Computed values

formula & space group & case & method & remark & result \\
\hline
A15 V3Ga & Pm-3n & +1.5% biaxial strain in the (001) plane & PBEsol & without LO-TO splitting & top optical phonon 268 cm-1 \\
In$_{3}$P$_{2}$Sb & I-4m2 & at 2 GPa & PET-OMAD-S (machine-learned potential) & - & mean lattice thermal conductivity at 300 K 9.849 W/(m K); lattice thermal conductivity across the c axis at 300 K 11.55 W/(m K); mean lattice thermal conductivity at 300 K with a single isotope of each element 9.883 W/(m K) \\
NiMo$_{3}$Se$_{8}$ & R-3 & - & PBEsol & - & transverse speed of sound in a polycrystal 2.735 km/s; elastic Debye temperature 342.3 K \\
Mg4TeSe3 & Pm-3m & +2% biaxial strain in the (111) plane & PBEsol & - & lowest optical phonon at the zone centre (negative if imaginary) 49.39 cm⁻¹ \\